Calculated properties

According to B3LYP-D4/C-PCM with 12 explicit outer waters, [Hf(C2H5O7P2)(OH)(H2O)3]⁰(aq) (pentagonal bipyramidal, singlet, ligand bound by 3 phosphoryl O, protonated at alcohol O and phosphoryl O; ligand, in any protonation state: 1-hydroxyethane-1,1-diphosphonate) has an average bond distance between Hf and the phosphoryl O of the ligand of 2.179 angstrom, a mean Hf–O(hydroxo) distance of 2.038 angstrom, a d_avg(Hf–OH₂) of 2.218 angstrom, a number of H-bonds donated to outer-shell waters of 6 and a n_HB accepted from outer-shell waters of 7.